Calculated properties

HSE06 gives W on In's site in In6WO12 (R-3) (remark: further charges may be stable) a zero-phonon line for hole capture in charge state +2 of 2.94 eV, a dFC (hole capture, initial charge state +2) of 1.06 eV, an average vibrational quantum for hole capture by a center of charge +2 of 65 meV, a classical barrier for nonradiative hole capture in charge state +2 of 0.82 eV, a peak emission energy Eem for hole capture at charge +2 (if radiative) of 1.87 eV and a 300 K emission peak width (FWHM) for capture of a VBM hole by the +2 charge state of 0.67 eV.
HSE06 predicts that the (100) surface plane of Y2MnO4(AsO4) (I-4m2) (terminated by 2 O over Y2MnO4As, from the bulk band edges) has an ionization potential (IP) of 8.1 eV.